wurtzite AlN in P63mc, Cd on Al's site, charge 0, spin 1/2, about C3v symmetry, nucleus: Al with 4 N at 1.87 to 1.90 Å, 1.9 Å from the atom with the most spin, mean of 3 alike by DD-PBE0 on HSE06 geometries (remark: the isotropic part lacks core polarization) -> isotropic component of the aluminum-27 hyperfine interaction -22.1 MHz, axial part b of the aluminum-27 hyperfine interaction (A∥ = A$_{iso}$ + 2b) 0.75 MHz
corundum (aluminium oxide), Zn-on-Al substitution next to a C-on-Al substitution, charge +3, spin 3/2, about C3 symmetry, nucleus: Al with 6 O at 1.81 to 2.03 Å, 1.93 Å from the atom with the most spin, mean of 3 alike by PBEsol on HSE06 geometries (remark: a state with opposed spins is lower; the ground state is unsure; the isotropic part lacks core polarization) -> isotropic component of the aluminum-27 hyperfine interaction -6.17 MHz, axial part b of the aluminum-27 hyperfine interaction (A∥ = A$_{iso}$ + 2b) 0.23 MHz